Calculated properties

| Crystal | Space group | Functional | Result |
|---|---|---|---|
| rhombohedral Ta7Mo | No. 166 | r2SCAN | average Bader volume of Ta 17.6 Å^3; average Bader volume of Mo 18.7 Å^3 |
| Y3AlO6 | R-3 | r2SCAN | average Bader charge of Y 2.20 e; average Bader charge of Al 2.59 e; average Bader charge of O -1.53 e |
| monoclinic LaPtAu | No. 12 | r2SCAN | elastic constant C44 27.4 GPa; elastic constant C55 33.5 GPa; elastic constant C66 24.5 GPa; elastic constant C15 8.0 GPa; elastic constant C25 17.6 GPa; elastic constant C35 3.7 GPa |
| Sr2CaPt2 | P4/mbm | r2SCAN | unscreened intraband plasma energy 1.59 eV; lowest principal unscreened plasma frequency 1.50 eV; lowest-energy plasmon 7.56 eV; total solar absorptance of an opaque surface 50 %; visible light transmittance of a 10 nm film 34 %; hyperbolic bandwidth 0.00 eV |